Task: estimate the r2SCAN+rVV10 result for the (101) β-beryllium iodide surface.
Answer: ionization potential (IP) 5.57 eV

Task: estimate the r²SCAN result for the (01-1) HgTi2O5 surface (space group P-1).
Answer: ionization potential (IP) 7.17 eV

Q: What does r2SCAN+rVV10 give for the (100) surface of Ga5P3Se3 (space group Pmm2)?
A: The ionization potential (IP) is 5.99 eV.

Q: What does r²SCAN give for the (112) surface of PdPtS2 (space group I4122)?
A: The ionization potential (IP) is 5.62 eV.

Task: estimate the r2SCAN+rVV10 result for the (10-10) RaZrS3 surface (space group P63/mmc).
Answer: ionization potential (IP) 4.63 eV

Task: estimate the r²SCAN result for the (0001) magnesium tetrafluoroborate surface (space group P-3m1).
Answer: ionization potential (IP) 11.23 eV

Task: estimate the r²SCAN result for the (102) PbCdTe2 surface (space group I-42d).
Answer: ionization potential (IP) 4.89 eV

Task: estimate the r²SCAN result for the (101) germania surface (space group I41/amd).
Answer: ionization potential (IP) 8.27 eV

Q: What does r²SCAN give for the (102) Ga4Sb3As surface (space group I-42m)?
A: The ionization potential (IP) is 4.81 eV.

Q: What does r2SCAN+rVV10 give for the (210) CsXeF5 surface (space group Pnma)?
A: The ionization potential (IP) is 8.07 eV.

Task: estimate the r2SCAN+rVV10 result for the (100) surface of (B3P4H16)(BF4) (space group P21/m).
Answer: ionization potential (IP) 6.97 eV

Task: estimate the r²SCAN result for the (100) CsVW2N6 surface (space group I41/a).
Answer: ionization potential (IP) 5.73 eV

Q: What does r2SCAN+rVV10 give for the (001) surface of LiIn2PTe2 (space group I-4m2)?
A: The ionization potential (IP) is 4.37 eV.

Task: estimate the r2SCAN+rVV10 result for the (20-1) surface of InSb2Se (space group C2/m).
Answer: ionization potential (IP) 4.92 eV

Task: estimate the r²SCAN result for the (010) boron trioxide surface (space group Aea2).
Answer: ionization potential (IP) 8.96 eV

Task: estimate the r²SCAN result for the (10-10) Si4C4O surface (space group P-3m1).
Answer: ionization potential (IP) 4.71 eV